{"formula": "amorphous Si₃N₄ with 4.3 NH₂ and 4.3 NH per 100 Å² of surface", "case": "butylamine adsorbed, in-plane cell area 1.16 nm²", "xc": "rev-vdW-DF2//r²SCAN+rVV10", "remark": "not checked against measurements; one patch of a glass that a learned potential made; the slab has a lower form", "E_ads of the molecule (negative = bound) [eV]": -0.82}